First-principles data

Calculations on a tellurium vacancy defect in Bi6SiTe10 in R-3m (Wyck. 6c, x/a = 0, y/b = 0, z/c = 0.18) with r2SCAN+rVV10 with HSE06 band edges (remark: further charges may be stable; By its imaginary polar vibration the perfect crystal would distort at 0 K, and these numbers are for the undistorted form) yield a double donor level (+1/+2) above Ev of 0.19 eV, a double donor level (+1/+2) below Ec of 0.72 eV, a donor level (0/+1) above Ev of 0.21 eV, a donor level (0/+1) below Ec of 0.70 eV, a transition level (-2/0) above Ev of 0.75 eV and a transition level (-2/0) below Ec of 0.16 eV.